Crystal  Symmetry  Case  Theory  Remark  Magnetic moment [μB/atom]
GaAl3Rh8Fe2Ag2  I4/mmm, no. 139  -  HSE06 hybrid DFT  -  0.64
Ni5Ge (100) surface  C2/m, no. 12  3.7 Å slab  HISS  doubtful: the run may have ended in a false, metastable or unconverged electronic or spin state  0.73
CrRbF6 (11-20) surface  R-3, no. 148  7.5 Å slab  DFT (PBEsol)  -  0.12
AuPd3Cr (110) surface  C2/c, no. 15  8.6 Å slab  r2SCAN meta-GGA  not the ground state  0.77
V3PO7  -  (11-20) film, about 8 Å thick (on the ordered crystal's own axes), with Ti for the outermost V  HSE06 hybrid DFT  -  0.45
LaCmCl6  P-6, no. 174  -  DFT (PBEsol)  -  0.88
SnCrO4  I-4m2, no. 119  -  r2SCAN meta-GGA  -  0.33
MoFe4  I4/m  (110) surface, 9.0 Å film  r2SCAN meta-GGA  doubtful  1.96
UKF6  R-3, no. 148  -  HISS  -  0.12
CaCr2O6  C2/m  -  LAK  -  0.22
PrPd2Si2  I4/mmm  -  r2SCAN meta-GGA  not the ground state; doubtful: the cell isn't fully relaxed  0.46
Ni2CoRu  P-6m2, no. 187  -  BEEF-vdW  -  0.67
Fe3Ga2  -  (10-11) film, about 8 Å thick, with Cu for the outermost Fe  DFT (PBEsol)  -  0.88
Al5Cr2V2  Immm, no. 71  -  vdW-DF2  -  0.20
Ni2PtCo2 (110) surface  I4/mmm, no. 139  7.3 Å slab  r2SCAN+rVV10  -  1.14
GdFe2B2  I4/mmm  (100) surface, 7.2 Å film  HSE06 hybrid DFT  -  2.20
PtVSe4  C2/m, no. 12  two-dimensional (2D) nanosheet, 2-layer  r2SCAN+D3(BJ)  -  0.17
Cu2PtFe (100) surface  I-4m2, no. 119  5.5 Å slab  DFT (PBEsol)  -  0.85
Ti2FeAl3  P63/mmc  -  DFT (PBEsol)  -  0.00
Ni6PtFe  P-6m2, no. 187  -  MVS  -  1.02
GaRhVTi (110) surface  F-43m, no. 216  8.6 Å slab  HSE06 hybrid DFT  -  0.75
CdNiF4  -  (010) film, about 10 Å thick ({110} on the underlying tetragonal axes), with Cl for the outermost F  r2SCAN meta-GGA  -  0.33
Mn2WSi (110) surface  Fm-3m, no. 225  8.1 Å slab  r2SCAN meta-GGA  -  0.51
Al2InVSr2S8  P-42m, no. 111  -  DFT-LDA  -  0.14